| compound | symmetry | theory | density of states within about 0.2 eV of the Fermi level [states/eV per atom] |
|---|---|---|---|
| Zr2Ru | P-3m1, #164 | AM05 | 1.189 |
| Ti2VC3 | Immm, #71 | DFT-LDA | 0.330 |